* Ag6ZnIn (P4/mmm), -2.4% uniaxial strain along [100]: PBE length of lattice vector c 8.407 Å, density ρ 9.543 g cm⁻³, average nearest-neighbor distance 2.879 Å, shortest In nearest-neighbour distance 2.927 Å, distance from indium to the furthest atom in its first coordination sphere 3.026 Å, average transverse strain 1.119 %
* PdPtTe2 (Pmmm), +3% uniaxial strain along [001]: PBEsol (remark: doubtful) length of lattice vector c 6.975 Å
* CaCdF4 (R-3m), +2.25% biaxial strain in the (10-10) plane: PBE length of lattice vector c 19.55 Å, density ρ 4.453 g cm⁻³, average nearest-neighbor distance 2.343 Å, shortest F nearest-neighbour distance 2.337 Å, distance from fluorine to the furthest atom in its first coordination sphere 2.437 Å, out-of-plane strain ε_⊥ for the (10-10) orientation -2.310 %
* Zr5AgSb3 (P63/mcm), +0.8% uniaxial strain along [11-20]: PBE length of lattice vector c 5.890 Å, density ρ 7.901 g cm⁻³, average nearest-neighbor distance 2.917 Å, shortest Sb nearest-neighbour distance 2.969 Å, distance from antimony to the furthest atom in its first coordination sphere 3.122 Å, average transverse strain -0.195 %